DFT results

HSE06 ΔSCF run on SiO₂/Si(001) stack (structure 2), Si atom (bonded to 3 O at 1.62 to 1.66 Å and 1 Si at 2.53 Å; 1.3 Å from the defect's centre; 2.2 Å into the amorphous SiO2 from the interface) at an O vacancy (charge 0; 2.5 Å into the amorphous SiO2 from the interface) in a stack (remark: atoms' shifts narrowly missed their lab check; one small model of the interface; the frozen core made Si's shifts 12% too large in test molecules; includes this model's interface dipole) finished: Si 2p core-level binding-energy shift ΔEB from the average peak position inside the pristine silicon = 3.41 eV